Simulation summary

InPdY (F$\bar{4}$3m) by PBE -> calculated density 6.892 g/cm3, ⟨d$_{NN}$⟩ 2.895 Å, lattice parameter a 6.686 Å, average In-site bond length (4 nearest neighbors) 2.895 Å
NaCsF$_{2}$ (P4/mmm) by PBE -> G$_{VRH}$ 12.70 GPa, E$_{Hill}$ 32.79 GPa, elastic stiffness constant C$_{11}$ 42.95 GPa, elastic stiffness constant C$_{12}$ 20.90 GPa, elastic stiffness constant C$_{13}$ 13.73 GPa
TiSiO4 (P321) by MACE-MPA-0 (machine-learned potential) -> volume 19.0 Å3/atom
Hg$_{6}$S$_{2}$Se$_{3}$Te (P3m1), using the Cd$_{6}$S$_{2}$Se$_{3}$Te cell parameters by LDA -> G$_{VRH}$ 13.00 GPa, E$_{Hill}$ 36.55 GPa, elastic stiffness constant C$_{11}$ 82.61 GPa, elastic stiffness constant C$_{12}$ 59.11 GPa, elastic stiffness constant C$_{13}$ 50.77 GPa, elastic stiffness constant C$_{33}$ 96.39 GPa
rock-salt CdS (Fm$\bar{3}$m) by PBE0@PBE -> calculated band gap 1.81 eV [lab value: CdS (phase not stated): band gap 2.3 eV (Pt-loaded photocatalyst)]
clinopyroxene CoCaSi$_{2}$O$_{6}$ by PBE+U -> net magnetic moment μ 0.30 μB/atom
MnS (Cmc2$_{1}$), uniaxial strain ε = -1.5% along [100] by LDA (remark: doubtful) -> conduction-band effective mass 1.32 m_0
Ti$_{2}$SnBa$_{3}$O$_{9}$ (P4/mmm) by HSE06 -> calculated smallest valence-to-conduction band gap at the same k-point 3.321 eV